Simulation summary

We ran r2SCAN+rVV10 on wurtzite-type AlN with boron substituted on 8.33% of the cation sites ((0001) film at +3% biaxial strain, one quasi-random Al44B4N48 cell) (remark: this method missed its lab check) and found that its optical permittivity perpendicular to c is 4.37 and its optical permittivity along c is 4.48.
When wurtzite AlN with Ca on 8.33% of the cation sites and Zr on 8.33% of the cation sites ((0001) film at 0% biaxial strain, one quasi-random Al40Ca4Zr4N48 cell) is calculated with DFT (LDA) (remark: the same calculation in r2SCAN+rVV10 missed its lab check), the optical permittivity perpendicular to c is 5.04 and the optical permittivity along c is 5.29.
When wurtzite AlN with Sc on 41.7% of the cation sites, with the dopants confined to every second basal plane (stress-free, Al28Sc20N48 cell) is calculated with hybrid DFT (HSE06) (remark: the same calculation in r2SCAN+rVV10 missed its lab check), the optical permittivity perpendicular to c is 4.95 and the optical permittivity along c is 4.98.
We ran DFT (PBEsol) on magnesium- and silicon-codoped wurtzite GaN, with 16.7% and 16.7% of cation sites occupied, respectively ((0001) film at 0% biaxial strain, one quasi-random Ga32Mg8Si8N48 cell) (remark: the same calculation in r2SCAN+rVV10 missed its lab check) and found that its optical permittivity perpendicular to c is 5.47 and its optical permittivity along c is 5.66.
When wurtzite-type ZnO with calcium substituted on 25% of the cation sites ((0001) film at 0% biaxial strain, one quasi-random Zn36Ca12O48 cell) is calculated with DFT (r2SCAN) (remark: the same calculation in r2SCAN+rVV10 missed its lab check), the optical permittivity perpendicular to c is 3.90 and the optical permittivity along c is 3.92.
When calcium- and titanium-codoped wurtzite AlN, with 8.33% and 8.33% of cation sites occupied, respectively ((0001) film at -3% biaxial strain, one quasi-random Al40Ca4Ti4N48 cell) is calculated with DFT (LDA) (remark: the same calculation in r2SCAN+rVV10 missed its lab check), the optical permittivity perpendicular to c is 5.05 and the optical permittivity along c is 5.40.
When wurtzite Al0.67Sc0.33N with Mg on 2.08% of the cation sites and O on 2.08% of the anion sites (stress-free, one quasi-random Al31Sc16MgN47O cell) is calculated with DFT (r2SCAN) (remark: the same calculation in r2SCAN+rVV10 missed its lab check), the optical permittivity perpendicular to c is 4.92 and the optical permittivity along c is 5.15.
We ran DFT (LDA) on wurtzite-type AlN with indium substituted on 8.33% of the cation sites ((0001) film at -1% biaxial strain, one quasi-random Al44In4N48 cell) (remark: the same calculation in r2SCAN+rVV10 missed its lab check) and found that its optical permittivity perpendicular to c is 4.63 and its optical permittivity along c is 4.87.
We ran DFT (LDA) on calcium- and tantalum-codoped wurtzite GaN, with 25% and 12.5% of cation sites occupied, respectively (stress-free, one quasi-random Ga30Ca12Ta6N48 cell) (remark: the same calculation in r2SCAN+rVV10 missed its lab check) and found that its optical permittivity perpendicular to c is 6.35 and its optical permittivity along c is 6.38.
We ran hybrid DFT (HSE06) on wurtzite AlN with Ca on 8.33% of the cation sites and Ta on 4.17% of the cation sites (stress-free, one quasi-random Al42Ca4Ta2N48 cell) (remark: the same calculation in r2SCAN+rVV10 missed its lab check) and found that its optical permittivity perpendicular to c is 4.37 and its optical permittivity along c is 4.56.
We ran DFT (PBEsol) on ZnO in the wurtzite structure ((0001) film at 0% biaxial strain) (remark: the same calculation in r2SCAN+rVV10 missed its lab check) and found that its optical permittivity perpendicular to c is 5.27 and its optical permittivity along c is 5.32.
When wurtzite Al0.75Sc0.25N with Hf on 8.33% of the cation sites and C on 8.33% of the anion sites (stress-free, one quasi-random Al32Sc12Hf4C4N44 cell) is calculated with DFT (LDA) (remark: the same calculation in r2SCAN+rVV10 missed its lab check), the optical permittivity perpendicular to c is 5.73 and the optical permittivity along c is 6.31.